formula & case & theory & remark & result \\
\hline
gas-phase oxidative addition Rh(hfac)(CO) + Si2H6 → Rh(SiH3)2(hfac)(CO) & hfac: hexafluoroacetylacetonate & ωB97X-D3(BJ) & the bond is only partly broken in the product & internuclear distance R(Si–Si) of the broken bond in the product structure 2.82 angstrom; bond order (Mayer) of the cleaved silicon–silicon bond in the reaction product 0.20; r(Rh–Si) for the bond formed in the product 2.31 angstrom; Rh Hirshfeld charge (product) 0.26 e \\
TS1 for HF2⁻-induced cleavage of the Si-Si bond of the Si cluster model SiH(SiH3)2-SiH3 in water & no further explicit waters, etchant at 1 mol/L, direct path with no adduct; at this point: Si-F forms and Si-Si breaks & B3LYP-D4/C-PCM & - & Si-Si bond distance (bond to the leaving group) 2.831 angstrom; magnitude of the unstable-mode frequency 97 cm-1; incipient Si–F bond length 1.736 angstrom; angle between the forming bond and the leaving-group bond 177 deg \\
second intermediate in the aqueous cleavage of the Si-Si bond of SiH2(OH)-SiH3 (a cluster model of silicon) by HF2⁻ with NH4⁺ & 3 further explicit waters, etchant at 1 mol/L, its parts already together, associative path; at this point: adduct & B3LYP-D4/C-PCM & - & Si-Si bond distance (bond to the leaving group) 2.403 angstrom \\
first intermediate in the aqueous cleavage of the Si-Si bond of Si(OH)2-Si on an edge of a ten-atom cage cut from silicon and capped with H, as on a (100) face (a cluster model of silicon) by water (helped by H3PO4) & 3 further explicit waters, etchant at 1 mol/L, associative path; at this point: adduct & B3LYP-D4/C-PCM & - & Si-Si bond distance (bond to the leaving group) 2.453 angstrom \\
the intermediate in the aqueous oxidation of the Si-Si bond of SiH(SiH3)2-SiH3 (a cluster model of silicon) by H2O2 & 1 further explicit water, etchant at 1 mol/L, multistep oxidation; at this point: with the bond whole & B3LYP-D4/C-PCM & - & Si-Si bond distance (bond to the leaving group) 2.359 angstrom \\
second intermediate in the aqueous cleavage of the Si-Si bond of Si(SiH3)(OH)2-SiH3 (a cluster model of silicon) by F⁻ & 2 further explicit waters, etchant at 1 mol/L, associative path; at this point: with the bond broken and a new group on the center & B3LYP-D4/C-PCM & - & Si-Si bond distance (bond to the leaving group) 4.133 angstrom; silicon–fluorine distance in the new bond 1.637 angstrom; ∠(new bond, bond to LG) 106 deg \\
the second intermediate in the aqueous cleavage of the Si-Si bond of SiH(SiH3)2-SiH3 (a cluster model of silicon) by F⁻ & 1 further explicit water, etchant at 1 mol/L, associative path; at this point: with the bond broken and a new group on the center & B3LYP-D4/C-PCM & - & Si-Si bond distance (bond to the leaving group) 3.629 angstrom; silicon–fluorine distance in the new bond 1.674 angstrom; ∠(new bond, bond to LG) 171 deg \\
first transition state in the aqueous cleavage of the Si-Si bond of SiH2-SiH2 in the ring SiH2(SiH2)5 (a cluster model of amorphous silicon) by F⁻ & 3 further explicit waters, etchant at 1 mol/L, associative path; at this point: Si-F forms & B3LYP-D4/C-PCM & - & Si-Si bond distance (bond to the leaving group) 2.345 angstrom; magnitude of the unstable-mode frequency 92 cm-1; incipient Si–F bond length 2.127 angstrom; angle between the forming bond and the leaving-group bond 86 deg \\